Computed values

With hybrid DFT (HSE06), we obtain for the (100) tetragonal Cu2Pd5Ti surface (I4/mmm) (9.8 Å film) (remark: doubtful: it includes the strain energy of another functional's geometry) a surface energy per unit area of 1.6 J m-2.
With DFT (PBEsol), we obtain for the (001) tetragonal nickel germanide surface (P4/nmm) (4.8 Å film) a surface energy per unit area of 1.2 J m-2.
Calculations on the (010) orthorhombic GaAu5Sc6 surface (Cmmm) (21.4 Å film) with hybrid DFT (HSE06) (remark: doubtful: it includes the strain energy of another functional's geometry) yield a surface energy per unit area of 1.2 J m-2.
Calculations on the (001) surface of MoRu6 (C2/m) (11.9 Å film) with PET-MAD-S 1.6 (machine-learned potential) yield a surface energy per unit area of 3.0 J m-2.
Calculations on the (100) surface of Rb2CdF2Cl2 (I4/mmm) (6.9 Å film) with DFT (PBEsol) yield a surface energy per unit area of 0.3 J m-2.
With DFT (r2SCAN), we obtain for the (001) orthorhombic lead sesquioxide surface (Pnma) (5.9 Å film) a surface energy per unit area of 0.4 J m-2.
Calculations on the (11-20) rhombohedral MoV6 surface (R-3) (16.7 Å film) with SCAN+rVV10 (remark: doubtful: it includes the strain energy of another functional's geometry) yield a surface energy per unit area of 3.3 J m-2.
Calculations on the (100) surface of Li2AcBS4 (I-42m) (9.5 Å film) with hybrid DFT (HSE06) yield a surface energy per unit area of 0.7 J m-2.
Calculations on the (110) surface of BaSr4Zn (P4/mmm) (8.5 Å film) with HISS (remark: doubtful: it includes the strain energy of another functional's geometry) yield a surface energy per unit area of 0.3 J m-2.
With vdW-DF2, we obtain for the (100) surface of SrNi2Si2N (I4/mmm) (7.6 Å film) (remark: doubtful: it includes the strain energy of another functional's geometry) a surface energy per unit area of 1.1 J m-2.
With DFT (r2SCAN), we obtain for the (11-20) trigonal In2V3HfC2 surface (P3m1) (7.6 Å film) a surface energy per unit area of 2.1 J m-2.
Calculations on the (100) monoclinic potassium cyanamide surface (C2/m) (5.4 Å film) with PET-MAD-S 1.6 (machine-learned potential) yield a surface energy per unit area of 0.2 J m-2.
Calculations on the (10-10) surface of Mg6Pt2Ag (P-3m1) (11.9 Å film) with WC (remark: doubtful: it includes the strain energy of another functional's geometry) yield a surface energy per unit area of 1.3 J m-2.
With SCAN+rVV10, we obtain for the (11-20) trigonal Bi2CaO6 surface (P-31m) (8.3 Å film) (remark: doubtful: it includes the strain energy of another functional's geometry) a surface energy per unit area of 1.2 J m-2.
Calculations on the (110) cubic InAgPdHf surface (F-43m) (11.6 Å film) with hybrid DFT (HSE06) (remark: doubtful: it includes the strain energy of another functional's geometry) yield a surface energy per unit area of 1.4 J m-2.
With DFT (PBEsol), we obtain for the (110) tetragonal Zn3HfMg2 surface (P4/mmm) (8.9 Å film) a surface energy per unit area of 1.2 J m-2.
Calculations on the (100) surface of Cs2PdS2 (Cmc21) (5.5 Å film) with DFT (r2SCAN) yield a surface energy per unit area of 0.6 J m-2.
With WC, we obtain for the (100) orthorhombic CuLa3 surface (Pnma) (10.5 Å film) (remark: doubtful: it includes the strain energy of another functional's geometry) a surface energy per unit area of 1.1 J m-2.
With DFT (r2SCAN), we obtain for the (001) surface of Mg2IrZn2 (C2/c) (6.6 Å film) a surface energy per unit area of 1.3 J m-2.
With BEEF-vdW, we obtain for the (11-20) rhombohedral NiRuWSi3 surface (R3m) (7.8 Å film) (remark: doubtful: it includes the strain energy of another functional's geometry) a surface energy per unit area of 1.7 J m-2.
With WC, we obtain for the (11-20) rhombohedral Ga3B2NP4 surface (R3m) (5.2 Å film) (remark: doubtful: it includes the strain energy of another functional's geometry) a surface energy per unit area of 1.0 J m-2.
Calculations on the (110) tetragonal Al5Pt4Rh surface (P4/m) (9.5 Å film) with MACE-MPA-0 (machine-learned potential) yield a surface energy per unit area of 1.6 J m-2.
Calculations on the (110) tetragonal Sc3BC3 surface (P4/mmm) (11.7 Å film) with DFT-LDA (remark: doubtful: it includes the strain energy of another functional's geometry) yield a surface energy per unit area of 1.5 J m-2.
With r²SCAN+rVV10+SOC, we obtain for the (11-20) trigonal ordered Ga0.5Al0.5As surface (P-3m1) (9.4 Å film) (remark: doubtful: it includes the strain energy of another functional's geometry) a surface energy per unit area of 0.7 J m-2.
Calculations on the (0001) hexagonal Al3Ir surface (P63/mmc) (11.6 Å film) with DFT (PBEsol) yield a surface energy per unit area of 1.6 J m-2.
With SevenNet-l3i5 (machine-learned potential), we obtain for the (100) anatase-type TaNO surface (7.8 Å film) a surface energy per unit area of 0.8 J m-2.
With DFT (r2SCAN), we obtain for the (11-20) surface of Cr2GaC (R-3m) (8.5 Å film) (remark: doubtful: it includes the strain energy of another functional's geometry) a surface energy per unit area of 1.8 J m-2.
With DFT (r2SCAN), we obtain for the (110) tetragonal Zn2ScLa surface (P4/mmm) (9.7 Å film) a surface energy per unit area of 1.0 J m-2.
Calculations on the (001) orthorhombic Al4FeY surface (Pmma) (13.3 Å film) with DFT (PBEsol) yield a surface energy per unit area of 1.5 J m-2.
Calculations on the (010) orthorhombic PdCrAs surface (Pnma) (5.7 Å film) with hybrid DFT (HSE06) (remark: doubtful: it includes the strain energy of another functional's geometry) yield a surface energy per unit area of 1.2 J m-2.
With SevenNet-0 (machine-learned potential), we obtain for the (100) surface of NbRu3 (I4/mmm) (7.7 Å film) a surface energy per unit area of 2.4 J m-2.
Calculations on the (10-10) hexagonal Ag6LaSr2 surface (P6/mmm) (7.1 Å film) with hybrid DFT (HSE06) (remark: doubtful: it includes the strain energy of another functional's geometry) yield a surface energy per unit area of 0.7 J m-2.